Compound; Symmetry; Method; Bulk modulus B_0 [GPa]; expt.
cubic perovskite rubidium trifluoromanganate; -; r2SCAN+U; 69; bulk modulus = 67.5 GPa (perovskite, 300 K, adiabatic, ultrasonic pulse)
C4H8Cl2NpO3; C2/c; r2SCAN+rVV10; 16; -
CaZnF4; I4_1/amd; DFT (r2SCAN); 73; -
PrAgSn; P6_3mc; DFT (r2SCAN); 71; -